Computed values

r2SCAN+rVV10 run on cesium copper gold sulfide Cs2Cu3Au3S4 [P-3m1] finished: Young's modulus = 23 GPa
r2SCAN run on YAl2 [P6/mmm] finished: Young's modulus = 152 GPa